the orthorhombic Cs2TlAs (010) surface in Amm2 (11.2 Å thin film) was studied in HLE16, where its ionization energy equals 1.98 eV.
Within DFT-PBEsol, a tungsten dopant on a vanadium site (W_{V}) in tetragonal VCuAl in P4/nmm (1 out of 8) is found to have a D(E) averaged from about 0.4 eV below to about 0.4 eV above EF of 0.532 states/eV per atom.
Within DFT (LDA), an antimony dopant on a silver site (SbAg) in monoclinic RhAgTe4 in P2/m (1 out of 4) is found to have a D(E) averaged from about 0.4 eV below to about 0.4 eV above EF of 0.433 states/eV per atom.
Within r2SCAN+rVV10, a zirconium dopant on a titanium site (ZrTi) in cubic Ti2NbIn in Fm-3m (1 out of 16) is found to have a D(E) averaged from about 0.4 eV below to about 0.4 eV above EF of 0.909 states/eV per atom.
A 2D slab of 4H-cadmium(II) bromide (1 ML) was studied in r2SCAN+D4, where its CBM depth below vacuum equals 3.69 eV.
Within DFT-r2SCAN, the tetragonal ordered GaP0.2As0.4Sb0.4 (100) surface in I-4m2 (6.2 Å thin film) is found to have a CBM depth below vacuum of 4.74 eV.
Within MS1, the orthorhombic VIr (100) surface (11.5 Å thin film) is found to have a calculated energy gap of 0.00 eV.
Within DFT-HSE06, the rhombohedral CoNi2Zn (10-10) surface in R-3m (5.1 Å thin film) is found to have a net spin moment of 0.89 μ_B/atom.
Within DFT (LDA), the (100) surface of RbMoPO5Cl in P4/nmm (12.9 Å film) (remark: doubtful: it includes the strain energy of another functional's geometry) is found to have a surface energy γ of 0.60 J/m^2.
the orthorhombic ordered Sn0.25Si0.25Ge0.5 (110) surface in Imm2 (11.8 Å layer with hydrogen surface passivation) was studied in r2SCAN+rVV10, where its ionization energy equals 4.62 eV.
MgZnHg2STe3 in Pm was studied in DFT-PBEsol, where its vt (polycrystal) equals 1.558 km s⁻¹ and its θD^el equals 167.9 K.
Within DFT-r2SCAN, monoclinic Pd3PtS8 in C2/m is found to have a density of 6.005 g/cm^3, an average distance from each atom to its closest neighbor of 2.163 angstrom, a cell length a of 9.641 angstrom, a b-axis length of 7.745 angstrom, a cell length c of 7.463 angstrom and a β (conventional cell) of 130.1 degrees.
Within r2SCAN+SOC, a neutral indium-on-gold antisite (InAu) (next to 6 Au, 1 In, 3 Mg and 4 Sc) in rhombohedral MgSc2Au4In in R-3m (calculated in a cell of 32 atoms) is found to have a D(E) averaged from about 0.4 eV below to about 0.4 eV above EF of 0.427 states/eV per atom.
In3GaN4 in I-42m was studied in MACE-MPA-0 (machine-learned potential), where its V/N equals 14.9 Å³ per atom.
Within HISS, the tetragonal yttrium disilicide (110) surface (5.5 Å thin film) is found to have a D(E) averaged from about 0.2 eV below to about 0.2 eV above EF of 0.309 states/eV per atom.
Within DFT-HSE06, orthorhombic TiIr2Al8 in Immm is found to have a D(E) averaged from about 0.4 eV below to about 0.4 eV above EF of 0.229 states/eV per atom.
Sb substituting for V in SrVO3 in P21/m (1 in 6) was studied in DFT-r2SCAN, where its substitution energy equals 4.65 eV.
Within DFT-PBEsol, CaCoMnGe2 in I-4m2 is found to have a bulk modulus K of 100 GPa.
Within DFT-HSE06, cubic TiV2Mo in F-43m is found to have a D(E) averaged from about 0.4 eV below to about 0.4 eV above EF of 1.271 states/eV per atom.
Within DFT-HSE06, the (11-20) surface of AgZn2Ga in R3m (5.8 Å film) (remark: doubtful: it includes the strain energy of another functional's geometry) is found to have a surface energy γ of 0.71 J/m^2.
Within r2SCAN+D3(BJ), a carbon dopant on a nitrogen site (CN) (site 3 of 7) in orthorhombic Sc4In3N7 in Imm2 (1 out of 14) is found to have a substitution energy of 3.87 eV.
monoclinic Sr2Cd2P3 in C2/m was studied in DFT-r2SCAN, where its V/N equals 24.6 Å³ per atom.
Within rVV10, a scandium dopant on a molybdenum site (Sc_{Mo}) (next to 3 S and 3 Se) in triclinic ordered MoVS2.5Se1.5 in P1 (1 out of 4) is found to have a D(E) averaged from about 0.4 eV below to about 0.4 eV above EF of 0.629 states/eV per atom, a spin polarisation of the electronic states near the Fermi level of 2.71 %, a total spin magnetic moment of the cell of 0.533 Bohr magnetons and a highest spin moment of any atom of 0.150 Bohr magnetons.
A neutral missing nitrogen atom (VN) in tetragonal Ca2PtAuN in P4/mmm (calculated in a cell of 30 atoms) was studied in DFT-PBEsol, where its D(E) averaged from about 0.4 eV below to about 0.4 eV above EF equals 0.433 states/eV per atom.